Computed values

[r2SCAN] BaPtAuZn2 (I4mm, no. 107): Zn quadrupolar coupling magnitude = 12.5 MHz, highest Zn NQR frequency = 3.75 MHz
[r2SCAN] Zr4CuAl (I422): Cu quadrupolar coupling magnitude = 16.0 MHz, highest Cu NQR frequency = 7.99 MHz, principal EFG component Vzz at the Al site = 1.30 ×10²¹ V/m², Al quadrupolar asymmetry parameter ηQ = 0.00, Al quadrupolar coupling magnitude = 4.62 MHz, highest Al NQR frequency = 1.39 MHz